First-principles data

strontium zinc hafnium nitride SrZnHf₂N₄ in No. 63 by DFT-r2SCAN -> Frohlich constant for electrons 1.39, polaron binding energy for electrons 87 meV, m*_pol (electron) 0.75 m_0, hole Fröhlich parameter α_h 1.34, E_b (hole polaron) 84 meV, hole effective mass including the polaron correction 0.71 m_0
Sr₇H₁₂Br₂ in No. 174 by DFT-r2SCAN -> average self-force constant of Sr 91 N/m, average self-force constant of H 40 N/m, average self-force constant of Br 56 N/m
indium vanadium oxide In₃VO₇ in No. 63 by DFT-r2SCAN (remark: has imaginary modes) -> frequency of the most unstable phonon mode -273 cm^-1, upper limit of the phonon spectrum 1025 cm^-1
Tm(SeO₃)F in No. 14, 300 K by DFT-r2SCAN -> median mean free path of heat carriers 26 nm, median group speed of heat-conducting phonon modes 2.3 km/s, thermal-conductivity-weighted median phonon lifetime 8.8 ps
lanthanum yttrium scandium selenide La₂YScSe₆ in No. 14, 300 K by r2SCAN+rVV10 -> phonon frequency at which cumulative κ_lat reaches 50% of the total 41 cm^-1, phonon frequency at which cumulative κ_lat reaches 90% of the total 159 cm^-1
ordered Sn₀.₅Si₀.₅Se₂ in No. 112, electron transport by HSE06 + spin-orbit coupling -> maximum power factor divided by relaxation time at 300 K 2.8 ×10¹⁰ W/(m K² s), maximum power factor divided by relaxation time at 600 K 9.0 ×10¹⁰ W/(m K² s), maximum power factor divided by relaxation time at 900 K 17 ×10¹⁰ W/(m K² s)
potassium calcium magnesium antimonide K₂CaMgSb₂ in No. 115, 300 K by r2SCAN+rVV10 -> percentage ratio of third-order to harmonic forces under classical thermal sampling 20, Γ_4ph as a percentage of Γ_total for heat-carrying phonons 11, percent of lattice heat conduction due to interband phonon tunneling 3
magnesium nickel palladium oxide MgNiPdO₄ in No. 74, 300 K by r2SCAN+U -> κ_L along a in a single 100 nm grain 12 W/m·K, κ_L along b in a single 100 nm grain 17 W/m·K, lattice thermal conductivity along the c axis within a single 100 nm grain 10 W/m·K
HoOCl in No. 129, electron transport by r2SCAN + spin-orbit coupling -> Seebeck coefficient α for a doping density of 1e+18/cm³ at 900 K -709 μV/K, Seebeck coefficient α for a doping density of 1e+19/cm³ at 900 K -512 μV/K, Seebeck coefficient α for a doping density of 1e+20/cm³ at 900 K -321 μV/K, Seebeck coefficient α for a doping density of 1e+21/cm³ at 900 K -177 μV/K
barium lanthanum chromium oxide BaLaCrO₄ in No. 107 by r2SCAN+U -> upper limit of the phonon spectrum 734 cm^-1, highest LO phonon frequency at Γ 657 cm^-1, first moment of the normalized phonon density of states 292 cm^-1, Debye temperature from the mean lattice vibrational frequency 561 K, maximum phonon gap 10 cm^-1, vibrational energy at 0 K 54.3 meV atom⁻¹
ScSiTe₃ in No. 162, positive charge carriers (holes) by HSE06 + spin-orbit coupling -> maximum power factor divided by relaxation time at 300 K 6.6 ×10¹⁰ W/(m K² s), maximum power factor divided by relaxation time at 600 K 17 ×10¹⁰ W/(m K² s), maximum power factor divided by relaxation time at 900 K 28 ×10¹⁰ W/(m K² s)
RbCuPdF5 in Pnma by DFT-r2SCAN (remark: without LO-TO splitting) -> highest-frequency Γ mode without LO–TO splitting 552 cm^-1
perovskite TbRhO₃ by DFT-r2SCAN -> rms vibrational amplitude of terbium along a single axis at T = 298 K 0.066 Å, rms vibrational amplitude of rhodium along a single axis at T = 298 K 0.054 Å, rms vibrational amplitude of oxygen along a single axis at T = 298 K 0.077 Å
KMoO2(AsO4) in Pnma by DFT-r2SCAN -> K-projected mean phonon frequency 123 cm^-1, Mo-projected mean phonon frequency 267 cm^-1, As-projected mean phonon frequency 327 cm^-1, O-projected mean phonon frequency 458 cm^-1
CaLaAsTe in No. 160 by DFT-r2SCAN -> n (E ⊥ c) 2.974, refractive index for light polarized along the c axis 2.850
PbCu(SO₄)(OH)₂ in No. 11 by r2SCAN+rVV10 and HSE06 -> total (electronic + ionic) dielectric constant 13.2
costibite CoSbS in Pmn21, electrons by HSE06 + spin-orbit coupling -> Seebeck coefficient α for a doping density of 1e+18/cm³ at 300 K -506 μV/K, Seebeck coefficient α for a doping density of 1e+19/cm³ at 300 K -312 μV/K, Seebeck coefficient α for a doping density of 1e+20/cm³ at 300 K -150 μV/K, Seebeck coefficient α for a doping density of 1e+21/cm³ at 300 K -72 μV/K
ZnGa₂Te₂Se₂ in No. 1 by r2SCAN+rVV10 and r2SCAN -> maximum thickness-shear electromechanical coupling coefficient k² 0.3 %, maximum effective transverse piezoelectric coefficient e_31,f 0.08 C/m2, highest figure of merit for piezoelectric energy harvesting 0.07 GPa
Ba3Y2O6 in I4/mmm by DFT-r2SCAN (remark: has imaginary modes) -> frequency of the most unstable phonon mode -83 cm^-1, upper limit of the phonon spectrum 662 cm^-1, highest LO phonon frequency at Γ 647 cm^-1
barium indium aluminum fluoride BaInAlF₆ in No. 156 by DFT-r2SCAN -> highest longitudinal piezoelectric constant e 1.45 C/m2, maximum longitudinal piezoelectric strain constant 26.6 pC/N, maximum shear piezoelectric coefficient d 51.7 pC/N, absolute value of the hydrostatic piezoelectric modulus d_h 25.9 pC/N, maximum g_33 over all directions 136 mV m/N, square of the maximum thickness-mode electromechanical coupling factor 19.5 %
lithium tantalum niobium oxide Li₄TaNb₃O₁₂ in No. 146, 3d core orbital of niobium, reference: niobium, in space group 229 by DFT-r2SCAN -> core-level-to-VBM binding energy difference 204.43 eV, core-level binding energy shift 2.13 eV, core-level binding energy shift due to initial-state effects 0.30 eV, final-state part of the XPS binding energy shift 1.83 eV
Cu₂GaBSe₄ in No. 82 by DFT-r2SCAN -> maximum thickness-shear electromechanical coupling coefficient k² 0.1 %, maximum effective transverse piezoelectric coefficient e_31,f 0.12 C/m2, highest figure of merit for piezoelectric energy harvesting 0.1 GPa
barium zirconium tin oxide Ba₃ZrSn₂O₉ in No. 164, 300 K by DFT-r2SCAN -> percentage ratio of third-order to harmonic forces under classical thermal sampling 14, Γ_4ph as a percentage of Γ_total for heat-carrying phonons 11, percent of lattice heat conduction due to interband phonon tunneling 8
Ni2Ge3O8 in C2/m by r2SCAN+U and HSE06 -> highest polar LO phonon frequency 764 cm^-1